* amorphous ternary oxide containing indium and gallium in a mole ratio of 3 to 1, O atom (neighbours Ga at 1.88 Å (which has 4 O), Ga at 1.91 Å (4 O), In at 2.19 Å (5 O), In at 2.55 Å (6 O); 2.25 Å from the defect) at an O vacancy (charge +2; the missing O was bonded to 4 In and 1 Ga; nearest metals Ga at 2.2 Å, In at 2.2 Å, In at 2.4 Å, In at 2.5 Å and In at 2.6 Å): LAK with a full core hole on r2SCAN geometries (remark: such values missed their lab check; a learned potential made the glass; includes a lasting rearrangement of the glass) shift in the O K-edge absorption threshold with respect to the same atom without the defect 0.31 eV, shift of the intensity-weighted mean energy of the O K-edge absorption vs. the same atom with the defect absent -0.18 eV
* InGaZnO4 (amorphous, low density, 4.75 g/cm³), O atom (neighbours Ga at 1.87 Å (which has 4 O), In at 2.09 Å (5 O), In at 2.21 Å (5 O), In at 2.54 Å (4 O); 2.4 Å from the defect) at an O vacancy (charge 0; the missing O was bonded to 2 In and 1 Ga; nearest metals Ga at 1.9 Å, In at 1.9 Å, In at 2.4 Å, Zn at 3.3 Å and Zn at 3.4 Å): r2SCAN with a full core hole (remark: such values missed their lab check; a learned potential made the glass; the structure isn't a minimum in HSE06) shift in the O K-edge absorption threshold with respect to the same atom without the defect -0.11 eV, shift of the intensity-weighted mean energy of the O K-edge absorption vs. the same atom with the defect absent -0.26 eV
* amorphous indium gallium zinc oxide with an atomic ratio of In:Ga:Zn = 2:1:2, O atom (neighbours Ga at 1.78 Å (which has 4 O), Ga at 1.85 Å (4 O), In at 2.16 Å (6 O); 2.92 Å from the defect) at an O vacancy (charge +2; the missing O was bonded to 1 In and 2 Ga; nearest metals Ga at 2.6 Å, In at 2.7 Å, Ga at 2.8 Å, Zn at 3.3 Å and Ga at 3.3 Å): r2SCAN with a full core hole (remark: such values missed their lab check; a learned potential made the glass) shift in the O K-edge absorption threshold with respect to the same atom without the defect -0.45 eV, shift of the intensity-weighted mean energy of the O K-edge absorption vs. the same atom with the defect absent -0.16 eV
* amorphous indium gallium zinc oxide with an atomic ratio of In:Ga:Zn = 5:1:3, O atom (of a hydroxyl; neighbours Zn at 2.03 Å (which has 4 O), Zn at 2.08 Å (4 O), In at 2.28 Å (6 O); H at 0.996 Å; 1.0 Å from the defect) at interstitial H (charge +1; as a hydroxyl; nearest metals Zn at 2.3 Å, Zn at 2.6 Å, In at 2.6 Å, In at 2.6 Å and Ga at 2.8 Å): r2SCAN with a full core hole (remark: such values missed their lab check; a learned potential made the glass) shift in the O K-edge absorption threshold with respect to the same atom without the defect 2.25 eV, shift of the intensity-weighted mean energy of the O K-edge absorption vs. the same atom with the defect absent 1.13 eV
* amorphous indium gallium zinc oxide with an atomic ratio of In:Ga:Zn = 1:3:6, O atom (of a hydroxyl; neighbours Zn at 2.08 Å (which has 5 O), Zn at 2.15 Å (5 O), In at 2.32 Å (6 O); H at 0.966 Å; 0.97 Å from the defect) at interstitial H (charge +1; as a hydroxyl; nearest metals Zn at 2.5 Å, Zn at 2.5 Å, Zn at 2.5 Å, In at 2.6 Å and Zn at 3.1 Å): r2SCAN with half a core hole (remark: such values missed their lab check; a learned potential made the glass) shift in the O K-edge absorption threshold with respect to the same atom without the defect 1.98 eV, shift of the intensity-weighted mean energy of the O K-edge absorption vs. the same atom with the defect absent 1.37 eV
* amorphous ternary oxide containing indium and zinc in a mole ratio of 1 to 3, O atom (neighbours Zn at 1.88 Å (which has 4 O), Zn at 2.02 Å (5 O), Zn at 2.06 Å (4 O), In at 2.32 Å (4 O); 3.4 Å from the defect) at an O vacancy (charge 0; the missing O was bonded to 1 In and 3 Zn; nearest metals Zn at 1.7 Å, In at 1.9 Å, Zn at 1.9 Å, Zn at 2.2 Å and Zn at 3.0 Å): r2SCAN with half a core hole (remark: such values missed their lab check; a learned potential made the glass; it may ionize in a larger cell) shift in the O K-edge absorption threshold with respect to the same atom without the defect -0.05 eV, shift of the intensity-weighted mean energy of the O K-edge absorption vs. the same atom with the defect absent 0.08 eV
* amorphous indium gallium zinc oxide with an atomic ratio of In:Ga:Zn = 1:1:2, O atom (of a hydroxyl; neighbours Ga at 1.87 Å (which has 4 O), Zn at 1.93 Å (4 O); H at 1.012 Å; 1.01 Å from the defect) at interstitial H (charge +1; as a hydroxyl; nearest metals Zn at 2.3 Å, Ga at 2.4 Å, Ga at 2.7 Å, Zn at 2.9 Å and Zn at 3.1 Å): r2SCAN with half a core hole (remark: such values missed their lab check; a learned potential made the glass; includes a lasting rearrangement of the glass) shift in the O K-edge absorption threshold with respect to the same atom without the defect 1.94 eV, shift of the intensity-weighted mean energy of the O K-edge absorption vs. the same atom with the defect absent 1.60 eV
* amorphous ternary oxide containing indium and gallium in a mole ratio of 1 to 1, O atom (neighbours Ga at 1.83 Å (which has 4 O), In at 2.05 Å (5 O), In at 2.19 Å (6 O); 2.9 Å from the defect) at an O vacancy (charge 0; the missing O was bonded to 3 In; nearest metals In at 1.7 Å, In at 1.9 Å, In at 2.6 Å, Ga at 3.4 Å and Ga at 3.5 Å): r2SCAN with a full core hole (remark: such values missed their lab check; a learned potential made the glass) shift in the O K-edge absorption threshold with respect to the same atom without the defect -0.61 eV, shift of the intensity-weighted mean energy of the O K-edge absorption vs. the same atom with the defect absent -0.04 eV
* amorphous indium gallium zinc oxide with an atomic ratio of In:Ga:Zn = 2:1:1, O atom (neighbours Zn at 1.99 Å (which has 4 O), In at 2.08 Å (5 O), In at 2.08 Å (5 O); 2.75 Å from the defect) at an O vacancy (charge 0; the missing O was bonded to 1 In and 2 Ga; nearest metals Ga at 1.6 Å, Ga at 1.6 Å, In at 2.1 Å, Zn at 3.2 Å and In at 3.2 Å): r2SCAN with a full core hole (remark: such values missed their lab check; a learned potential made the glass) shift in the O K-edge absorption threshold with respect to the same atom without the defect -0.40 eV, shift of the intensity-weighted mean energy of the O K-edge absorption vs. the same atom with the defect absent -0.20 eV
* amorphous In-Ga-Zn oxide (In:Ga:Zn = 1:3:2), O atom (neighbours Ga at 1.86 Å (which has 4 O), Ga at 1.88 Å (4 O), Zn at 1.95 Å (4 O); 2.39 Å from the defect) at an O vacancy (charge 0; the missing O was bonded to 2 In, 1 Ga and 1 Zn; nearest metals In at 1.8 Å, In at 1.9 Å, Ga at 2.2 Å, Zn at 2.5 Å and Ga at 3.6 Å): LAK with a full core hole on r2SCAN geometries (remark: such values missed their lab check; a learned potential made the glass) shift in the O K-edge absorption threshold with respect to the same atom without the defect 0.32 eV, shift of the intensity-weighted mean energy of the O K-edge absorption vs. the same atom with the defect absent 0.03 eV
* amorphous indium gallium zinc oxide with an atomic ratio of In:Ga:Zn = 3:1:1, O atom (neighbours Ga at 1.87 Å (which has 4 O), Ga at 1.91 Å (4 O), In at 2.22 Å (6 O), In at 2.46 Å (6 O); 2.22 Å from the defect) at an O vacancy (charge +2; the missing O was bonded to 1 In and 2 Ga; nearest metals Ga at 2.0 Å, In at 2.1 Å, Ga at 2.3 Å, Zn at 2.7 Å and In at 3.4 Å): r2SCAN with half a core hole (remark: such values missed their lab check; a learned potential made the glass) shift in the O K-edge absorption threshold with respect to the same atom without the defect 0.07 eV, shift of the intensity-weighted mean energy of the O K-edge absorption vs. the same atom with the defect absent -0.09 eV
* amorphous In-Ga-Zn oxide (In:Ga:Zn = 4:2:3), O atom (neighbours Ga at 1.86 Å (which has 4 O), Ga at 1.90 Å (4 O), In at 2.18 Å (5 O); 2.46 Å from the defect) at an O vacancy (charge 0; the missing O was bonded to 3 In; nearest metals In at 1.6 Å, In at 2.0 Å, In at 2.2 Å, Ga at 3.0 Å and Zn at 3.2 Å): r2SCAN with half a core hole (remark: such values missed their lab check; a learned potential made the glass) shift in the O K-edge absorption threshold with respect to the same atom without the defect -0.71 eV, shift of the intensity-weighted mean energy of the O K-edge absorption vs. the same atom with the defect absent -0.15 eV